## ZnAl2SiN4 in Pc, (110) surface
r²SCAN results
remark: may be polar
surface energy γ: 2.2 J/m2

## LiRhAl₂ in Cmme, (1 1 0) surface plane
r²SCAN results
surface energy γ: 1.2 J/m2

## parascandolaite (potassium magnesium fluoride), (2 1 1) surface plane
r2SCAN+rVV10 results
surface energy γ: 1.0 J/m2

## CaAl3SiN5 in P21, (10-1) surface
r²SCAN results
surface energy γ: 1.7 J/m2

## Ba₅BeB₂N₆ in P4/mmm, (1 0 0) surface plane
r2SCAN+rVV10 results
remark: may be polar
surface energy γ: 1.4 J/m2

## CoRuP₂ in P2₁/m, (1 0 1) surface plane, spin polarisation off
r²SCAN results
surface energy γ: 1.5 J/m2

## Zr2GeO6 in C2/c, (011) surface
r²SCAN results
surface energy γ: 1.3 J/m2

## MgBeSi₂N₄ in Pc, (1 1 0) surface plane
r²SCAN results
remark: may be polar
surface energy γ: 2.1 J/m2

## GdYFe₂O₆ in Pmc2₁, (0 0 1) surface plane
r²SCAN results
surface energy γ: 1.3 J/m2

## bismuth platinate pyrochlore, (1 0 0) surface plane
r²SCAN results
surface energy γ: 1.1 J/m2

## LiSi₆N₄ in P1, (0 1 3) surface plane
r²SCAN results
surface energy γ: 1.7 J/m2

## Gd₄Cu₂O in I4/mmm, (1 0 1) surface plane
r²SCAN results
surface energy γ: 1.0 J/m2

## Pd₇PtIn₂Al₂ in Pmm2, (0 0 1) surface plane
r2SCAN+rVV10 results
surface energy γ: 1.6 J/m2

## KBa₁₂Sr₃Ir₈Ta₈O₄₈ in F4̄3m, (1 0 0) surface plane
GGA-PBEsol results
surface energy γ: 1.3 J/m2

## Zr2O3 in P42/nmc, (203) surface
r²SCAN results
surface energy γ: 1.6 J/m2

## GeSi7 in P-43m, (311) surface
r²SCAN results
surface energy γ: 1.4 J/m2

## LiPd2ScTe2 in R-3m, (0001) surface
r2SCAN+rVV10 results
remark: may be polar
surface energy γ: 0.7 J/m2

## ZrAs₂O₇ (zirconium pyroarsenate) in P2₁, (1 0 1) surface plane
r²SCAN results
surface energy γ: 1.0 J/m2

## Sc₂SbS in Pnma, (0 1 3) surface plane
r²SCAN results
surface energy γ: 0.9 J/m2

## SiB₆CP₆ in R3m, (101̄7) surface plane
r2SCAN+rVV10 results
remark: may be polar
surface energy γ: 2.8 J/m2

## Zn₃Re₄Si₅O₆N₁₀ in R3m, (0001) surface plane
GGA-PBEsol results
remark: may be polar
surface energy γ: 2.0 J/m2

## Gd2V2O2Se3 in P3m1, (0001) surface
r²SCAN results
surface energy γ: 1.3 J/m2

## CoAu7Bi6Sb10 in R-3, (01-12) surface, no spin
r²SCAN results
surface energy γ: 0.4 J/m2

## Cs₂Ni₅Mn₂Al₂O₁₄ in P1̄, (0 0 1) surface plane
r2SCAN+U+rVV10 results
surface energy γ: 0.2 J/m2

## RbHf₄Ta₂N₉ in Cmcm, (0 0 1) surface plane
r²SCAN results
remark: may be polar
surface energy γ: 0.7 J/m2

## Ge2S3 in P-31m, (0001) surface
r²SCAN results
surface energy γ: 0.0 J/m2

## CaNd₂Os₃Si₉ in I4mm, (1 0 3) surface plane
r²SCAN results
surface energy γ: 1.4 J/m2

## Na3SbS4 in C2, (110) surface
LDA results
remark: may be polar
surface energy γ: 0.3 J/m2

## Rh₂FeAl in Fm3̄m, (2 1 1) surface plane
r²SCAN results
surface energy γ: 2.3 J/m2

## Y₁₂Ga₃O₅ in Ia3̄d, (1 1 0) surface plane
r²SCAN results
surface energy γ: 0.9 J/m2

## Hf₇Al₂C₅ in R3̄m, (0001) surface plane
r²SCAN results
surface energy γ: 2.1 J/m2

## WPN in Pnma, (1 0 0) surface plane
r²SCAN results
surface energy γ: 1.6 J/m2